{"formula": "Ge1 Si5", "sg": "P2", "xc": "DFT (PBEsol)", "computed widest band gap in the vicinity of the Fermi level [eV]": 0.346, "computed HOMO-LUMO gap [eV]": 0.346}
{"formula": "Ag1 Au1 Mn1", "sg": "I4mm", "case": "(1 1 0) facet, 9.4 Å film", "xc": "r2SCAN+rVV10", "N(E) within ~0.2 eV of EF [states/eV per atom]": 0.486, "spin polarization ratio near the Fermi energy [%]": -30.73, "maximum spin magnetic moment on a single atom [Bohr magnetons]": 4.425}
{"formula": "Al4 Cu3 Ni1", "sg": "P4/mmm", "xc": "hybrid DFT (HSE06)", "compression modulus [GPa]": 135}
{"formula": "rubidium pentafluoroantimonate", "sg": "Cmcm", "case": "(0 0 1) facet, 13.6 Å film", "xc": "HISS+SOC", "computed bandgap energy [eV]": 6.1}
{"formula": "minium (red lead)", "case": "copper atom occupying a lead lattice site (3-fold site), 1 in 12", "xc": "DFT (PBEsol)", "net spin magnetic moment per cell [Bohr magnetons]": 1, "maximum spin magnetic moment on a single atom [Bohr magnetons]": 0.538}
{"formula": "strontium aluminum niobate", "sg": "Fm-3m", "case": "gallium atom occupying a niobium lattice site, 1 in 4", "xc": "DFT (PBEsol)", "remark": "doubtful", "ΔE_sub [eV]": 7.3}
{"formula": "Ag1 Cu1", "sg": "P4/nmm", "case": "(1 0 0) facet, 7.1 Å film", "xc": "DFT (r2SCAN)", "work function Φ [eV]": 4.1}
{"formula": "ordered LaSe₀.₇₅S₁.₂₅", "sg": "P1", "xc": "r2SCANh", "computed bandgap energy [eV]": 1.1}
{"formula": "Ag1 As2 K2 Li1 Rb2", "sg": "P-1", "xc": "vdW-DF", "remark": "doubtful", "direction-averaged hole mass mh (harmonic mean) [mₑ]": 3.823}
{"formula": "Ca8 Mg2 Rh1", "case": "film with its surfaces parallel to the (001) planes, about 13 Å thick (on the ordered crystal's own axes), with Ba for the outermost Ca", "xc": "DFT (r2SCAN)", "N(E) within ~0.2 eV of EF [states/eV per atom]": 0.996}
{"formula": "N8 Ti1 V3 Zr2", "sg": "Cm", "xc": "PET-OMat-S (machine-learned potential)", "heat of formation [eV per atom]": -1.2}
{"formula": "Mo1 Ni1 Ru2", "sg": "Imm2", "xc": "DFT (r2SCAN)", "N(E) within ~0.2 eV of EF [states/eV per atom]": 1.127, "mean Fermi velocity ⟨vF⟩ [10⁵ m/s]": 3.423}